DFT results

Formula; Symmetry; Theory; Result
orthorhombic Na₃Eu₂B₃O₉; Amm2; r²SCAN shifted to the HSE06 gap; "RI (long-wavelength limit) 1.75; electronic contribution to the dielectric constant 3.05; refractive index at 589 nm 1.80; optical anisotropy Δn in the long-wavelength limit 0.099; birefringence (λ = 589 nm) 0.160; V-number 14"
Li2CaCeTe4; P2/m; r²SCAN+rVV10 shifted to the HSE06 gap; "RI (long-wavelength limit) 2.87; electronic contribution to the dielectric constant 8.26; refractive index at 589 nm 3.88; optical anisotropy Δn in the long-wavelength limit 0.187; birefringence (λ = 589 nm) 0.328; lowest photon energy with direct absorption coefficient α_dir ≥ 1 μm⁻¹ 1.58 eV"
CeTiSbO6; P312; r²SCAN+U shifted to the HSE06 gap; "RI (long-wavelength limit) 1.96; electronic contribution to the dielectric constant 3.84; refractive index at 589 nm 2.00; optical anisotropy Δn in the long-wavelength limit 0.064; birefringence (λ = 589 nm) 0.069; lowest photon energy with direct absorption coefficient α_dir ≥ 1 μm⁻¹ 5.09 eV"
tetragonal BiAlPd₂Hf₂; I4̄2d; r²SCAN shifted to the HSE06 gap + spin-orbit coupling; "RI (long-wavelength limit) 4.43; electronic contribution to the dielectric constant 19.6; refractive index at 589 nm 5.01; optical anisotropy Δn in the long-wavelength limit 0.040; birefringence (λ = 589 nm) 0.317; lowest photon energy with direct absorption coefficient α_dir ≥ 1 μm⁻¹ 1.01 eV"